DFT results

According to r2SCAN, K2LiPdF6 in I4/mmm has an electron density of states mass of 3.1 m_e, an effective density of conduction states at 300 K of 1.4e+20 per cm³, a distance to the next conduction band of its spin of 0.53 eV, a hole mass of 26 m_e, a hole density of states mass of 18 m_e and an effective density of valence states at 300 K of 2e+21 per cm³.

At the r²SCAN+rVV10 level, C11H12N4O in P-1 shows an electron density of states mass of 13 m_e, an effective density of conduction states at 300 K of 1.1e+21 per cm³, a distance to the next conduction band of 0.11 eV, a hole mass of 5.1 m_e, a hole density of states mass of 8.5 m_e and an effective density of valence states at 300 K of 6.2e+20 per cm³.

According to r²SCAN+rVV10, C15H11Cl2NO2 in #2 has an electron density of states mass of 4.2 m_e, an effective density of conduction states at 300 K of 2.1e+20 per cm³, a distance to the next conduction band of 0.02 eV, a hole mass of 3.2 m_e, a hole density of states mass of 5.5 m_e and an effective density of valence states at 300 K of 3.3e+20 per cm³.

According to r²SCAN+rVV10, PaIn2Br6 in #14 has an electron density of states mass of 8.7 m_e, an effective density of conduction states at 300 K of 6.4e+20 per cm³, a distance to the next conduction band of its spin of 0.00 eV, a distance to the conduction bottom of the other spin of 0.43 eV, a hole density of states mass of 11 m_e and an effective density of valence states at 300 K of 8.8e+20 per cm³.

According to r²SCAN+U, VTiO4 in #31 has an electron density of states mass of 3.5 m_e, an effective density of conduction states at 300 K of 1.7e+20 per cm³, a distance to the next conduction band of its spin of 0.00 eV, a distance to the conduction bottom of the other spin of 0.41 eV, a hole mass of 3.6 m_e and a hole density of states mass of 4.6 m_e.

At the r²SCAN+rVV10 level, URbI6 in #12 shows an electron density of states mass of 7.9 m_e, an effective density of conduction states at 300 K of 5.6e+20 per cm³, a distance to the next conduction band of its spin of 0.00 eV, a hole mass of 1.0 m_e, a hole density of states mass of 1.2 m_e and an effective density of valence states at 300 K of 3.2e+19 per cm³.

According to r²SCAN+rVV10, Hg2Br3F in #12 has an electron density of states mass of 0.42 m_e, an effective density of conduction states at 300 K of 6.8e+18 per cm³, a distance to the next conduction band of 0.72 eV, a hole mass of 2.6 m_e, a hole density of states mass of 4.2 m_e and an effective density of valence states at 300 K of 2.2e+20 per cm³.

According to r2SCAN, SrLi2KH5 in #123 has an electron density of states mass of 1.7 m_e, an effective density of conduction states at 300 K of 5.7e+19 per cm³, a distance to the next conduction band of 2.02 eV, a hole mass of 0.55 m_e, a hole density of states mass of 0.74 m_e and an effective density of valence states at 300 K of 1.6e+19 per cm³.